First-principles data

substitutional S at the N dangling-bond site (two Si neighbours) close to the Si₃N₄/GaN polar-face interfaces, 2.7 Å into the amorphous Si3N4 from interface 1, the Ga face, (0001), of GaN against Si3N4 by r2SCAN (remark: one site in one model; one charge is only metastable; the glass itself may hold the carrier; the same calculation in HSE06 missed its lab check) -> transition level above valence band of GaN (+2/0) 0.51 eV, transition level above valence band of GaN (+1/0) 0.27 eV